Computed values

HfIrSb (P-42m) was studied in PET-OMat-S (machine-learned potential), where its elastic constant C44 equals 63.39 GPa, its Poisson's ratio (Hill average) equals 0.310, its longitudinal speed of sound in a polycrystal equals 4.249 km/s, its transverse speed of sound in a polycrystal equals 2.227 km/s and its elastic Debye temperature equals 265.9 K.
Within HSE06, a neutral vacancy on the Pd sublattice (V(Pd)) (site 6 of 7) in Pd11In5 (P2/m) (supercell size: 32 atoms) is found to have a density of states within about 0.4 eV of the Fermi level of 0.222 states/eV per atom.
The (100) surface of NaO2Cl (C2/c) (11.6 Å film) was studied in TASK, where its electron affinity equals 1.33 eV.
Within optB88-vdW, NbMoS2Se2 (P3m1) is found to have a density of states within about 0.4 eV of the Fermi level of 0.401 states/eV per atom.
Within rVV10, neutral antisite Ti on the Te sublattice (Ti(Te)) (next to 2 Ni and 2 Ti) in TiNi2Te3 (P21/m) (24 atoms per supercell, pure elements as reference) is found to have a formation energy of 2.47 eV.
Within AM05, the (100) surface plane of RhAg2F8 (C2/m) (film 9.6 angstroms in thickness) is found to have a work function of 7.08 eV.
The (100) surface plane of BaPtIn3 (I4mm) (film 9.5 angstroms in thickness) was studied in r2SCAN, where its work function equals 3.61 eV.
Pd13Sn2 (P-1) was studied in HSE06 (remark: doubtful: it includes the strain energy of another functional's geometry), where its formation energy equals -0.42 eV/atom.